Simulation summary

At the r2SCAN+rVV10 level, an isolated slab with 8 metal-atom layers built from bulk antipolar Pbca Hf0.5Zr0.5O2 in the (011) orientation (Miller indices referred to a 10.0 × 5.2 × 5.1 Å cell, alternating Hf and Zr planes, clean surface) (remark: not checked against measurements) shows a CN_eff (cation layer 1 from the higher-E_vac side) of 4.7, a CN_eff (cation layer 2 from the higher-E_vac side) of 6.2, a CN_eff (cation layer 3 from the higher-E_vac side) of 6.8, a CN_eff (cation layer 4 from the higher-E_vac side) of 6.8, a CN_eff (cation layer 5 from the higher-E_vac side) of 6.8 and a CN_eff (cation layer 6 from the higher-E_vac side) of 6.8.
At the r2SCAN+rVV10 level, polar orthorhombic (Pca21) HfO2 with Si on 6.25% of the cation sites ((001) film at -2% biaxial strain, one quasi-random Hf30Si2O64 cell) shows a mean Born dynamical charge of Si of 4.22 e, a mean Born dynamical charge of Hf of 5.19 e and a mean Born dynamical charge of O of -2.56 e.
At the DD-RSH-CAM level, As at an interstitial site in ordered In0.125Al0.875N (Cm) (ordered alloy) (remark: a lower state may be missing; this method missed its lab check on levels) shows an E_ZPL (electron capture, initial charge +1) of 2.62 eV, a lattice relaxation energy for electron capture by the +1 charge state of 0.73 eV, an avg. phonon energy (e⁻ capture at q = +1) of 82 meV, a lower-bound Huang-Rhys factor for capture of an electron by the defect with charge +1 of 8.9, a classical barrier for nonradiative electron capture in the +1 charge state of 1.24 eV and a free-to-bound emission peak (radiative electron capture, initial q = +1) of 1.90 eV.
At the DD-r2SCAN level, substitutional Se on the O site in IGZO (P2/m) (cations ordered, O site, first shell of 1 Ga + 3 In with mean distance 2.15 Å, m_tot = 1 μB at q = +1 and 0 μB at q = 0, metastable (not lowest-energy) state at q = +1) (remark: one charge is never the lowest (negative U); such values missed their lab check) shows an E_rel (q = +1, from the q = 0 geometry) of 0.78 eV, a Huang–Rhys factor in charge state +1, starting from the geometry of charge state 0 of 26, an effective vibrational quantum ħΩ at charge +1 along the generalized coordinate Q between charge states +1 and 0 of 23 meV, an E_rel (q = 0, from the q = +1 geometry) of 1.02 eV, a Huang–Rhys factor in charge state 0, starting from the geometry of charge state +1 of 31 and an effective vibrational quantum ħΩ at charge 0 along the generalized coordinate Q between charge states +1 and 0 of 27 meV.
At the HSE06 ΔSCF on r2SCAN geometries level, a substitutional Sb impurity adjacent to a substitutional Sn impurity in silicon (charge +1, atom: Si with 3 Si at 2.34 to 2.35 Å and 1 Sb at 2.54 Å, 2.5 Å from the defect) (remark: such values missed their lab check; one k-point can split like atoms by about 0.3 eV; the frozen core may make Si's shifts 10 to 20% too large) shows a Si 2p core-level shift relative to the perfect crystal of 0.59 eV.
According to HSE06 + transition-state theory with r2SCAN prefactors, H interstitial in amorphous In-Ga-Zn-O (In:Ga:Zn = 2:3:1) (number of atoms: 174, sample index: 3) (remark: a learned potential made the glass; the activation energy is too high, to judge by measurements) has an activation energy of diffusion for the defect in the +1 charge state, 100–400 °C of 1.11 eV and a lg(D0 / cm² s⁻¹), charge state +1, Arrhenius fit over 100–400 °C of -1.8.
At the ωB97X-D3(BJ) level, Rh(CH2CHCH2)(CO) + Si2H6 → Rh(CH2CHCH2)(SiH3)2(CO) (gas phase, oxidative addition) shows a S(TS) − S(separated reactants) at 298 K and 1 bar on the singlet spin surface of -184.4 J/(mol K) and a ZPVE term in the enthalpy barrier for the singlet channel with respect to infinitely separated reactants of 6.3 kJ mol⁻¹.
At the ωB97M-V//ωB97X-D3(BJ) level, gaseous CH2FCH2 (name: 2-fluoroethyl radical) (remark: not checked against measurements) shows a vertical ionisation energy (VIE) of 9.10 eV, an ionization energy (adiabatic, cation rearranged) of 7.59 eV, a VEA of 0.07 eV, an adiabatic EA (anion relaxes to weakly associated fragments) of 1.80 eV and a vertical detachment energy of the anion (weakly bound fragments) of 3.82 eV.
According to DFT (PBEsol), HfO2 (polar orthorhombic Pca2₁) doped with Ba on 3.12% of the cation sublattice and charge-balanced by vacancies on 1.56% of O sites (fully relaxed (zero stress), one Hf31BaO63 SQS realization, single ferroelectric domain, Voigt axes 1 ∥ long lattice vector and 3 ∥ P counted from fluorite) (remark: not checked against measurements) has an e33 of -1.35 C m⁻², an e31 of -1.56 C m⁻², an e32 of -1.56 C m⁻², an e15 of -0.25 C m⁻² and an e24 of 0.59 C m⁻².
At the DFT (r2SCAN) level, t-phase ZrO2 (space group P42/nmc) with 6.25 cation% Y and 6.25 cation% Nb (Zr28Y2Nb2O64 SQS supercell, one configuration, matched to the polar phase's (001) plane at -2% biaxial strain, own lowest-energy orientation) (remark: not checked against measurements) shows a mean optical dielectric constant of 5.07.
According to r2SCAN+rVV10, Ca/Ti co-substituted wurtzite AlN with cation-site fractions of 16.7% Ca and 16.7% Ti (film orientation (0001), -3% biaxial strain, Al32Ca8Ti8N48 simulation cell, one quasi-random structure) (remark: this method missed its lab check) has a high-frequency dielectric constant perpendicular to the c axis of 5.16 and a high-frequency relative permittivity ε∞ along c of 5.36.
At the r2SCAN+rVV10 level, initially bare NiAl(110), after adsorbing 17.3 N per nm² (0.92 nm² cell) (remark: a rebuilt layer, which a real surface needn't reach) shows a Q_Bader (mean, before modification) of surface Al that ends up bonded to 4 added N of 1.51 e, a mean net atomic charge (Bader) after modification, surface Al with 4 added N neighbors of 2.49 e, an initial mean bond distance to back-bonded Ni neighbors, intact bonds, for surface Al that takes up 4 added N of 2.510 angstrom and a mean d(Al–Ni) of intact back bonds, post-modification, surface Al with 4 added N of 2.806 angstrom.